First-principles data

monoclinic Hf₃Nb₃C₅ (Cm) by MACE-MPA-0 (machine-learned potential) -> energy of formation -0.81 eV/atom
L21 NbRu₂Al by SevenNet-l3i5 (machine-learned potential) -> energy of formation -0.65 eV/atom
CdI2-type HfSe₂ by MACE-MPA-0 (machine-learned potential) (remark: doubtful: it includes the strain energy of another functional's geometry) -> energy of formation -1.33 eV/atom
orthorhombic HfZrGe₂O₈ (C222) by PBE -> energy of formation -2.47 eV/atom